Simulation summary

According to r2SCAN+rVV10//rev-vdW-DF2, the decomposition of surface-bound CH2 to surface-bound CH and hydrogen adatom on Ru(10-15) (remark: the same calculation in rev-vdW-DF2 missed its lab check) has a forward activation barrier from the adsorbed reactant of 0.34 eV.
According to RPBE//rev-vdW-DF2, the reaction C2H2* → 2 CH* on Rh(111) precovered with 4.0 N per nm² (1.01 nm² cell) (remark: the saddle has no imaginary mode on a rigid slab; DFT didn't follow the whole path) has a forward activation barrier from the adsorbed reactant of 0.68 eV and an activation energy of the reverse reaction from the separately adsorbed products of 0.79 eV.
According to rev-vdW-DF2, Al(CH3)2Br* dissociation to Al(CH3)2* + Br* on the (110) face of the γ phase of TiAl, Al-terminated (remark: this method missed its lab check; the top lies below the separated reactants or products) has a forward activation barrier from the adsorbed reactant of 0.10 eV and an E_TS − E(gas-phase reactant) of -1.25 eV.
According to RPBE//rev-vdW-DF2, the reaction Mo(N(CH3)2)2* → Mo(CH3NCH2)(N(CH3)2)* + H* on Mo(321) has a forward activation barrier from the adsorbed reactant of 0.60 eV.
According to rev-vdW-DF2, the reaction chain-C6* → 2 CCC* on Si-terminated tetragonal MoSi2(112) (chain-C6: a chain of bare carbon atoms) (remark: this method missed its lab check) has a forward activation barrier from the adsorbed reactant of 2.65 eV.
At the r2SCAN+rVV10//rev-vdW-DF2 level, the decomposition of surface-bound CH3CH(CH3)O to surface-bound CH3C(CH3)O and hydrogen adatom on Ir(111) (remark: the same calculation in rev-vdW-DF2 missed its lab check) shows a forward activation barrier from the adsorbed reactant of 0.25 eV.
At the r2SCAN+rVV10//rev-vdW-DF2 level, CH3CHCH2(ads) → CH3CHCH(ads) + H(ads) on Si-terminated PtSi(011) (axes b < a < c) (remark: the same calculation in rev-vdW-DF2 missed its lab check) shows a forward activation barrier from the adsorbed reactant of 1.70 eV and an E_TS − E(gas-phase reactant) of -0.35 eV.
According to optB88-vdW//rev-vdW-DF2, the reaction Ti(N(CH3)2)Cl* → Ti(N(CH3)2)* + Cl* on Si-terminated C54-TiSi2(111) (remark: the same calculation in rev-vdW-DF2 missed its lab check) has a forward activation barrier from the adsorbed reactant of 0.80 eV.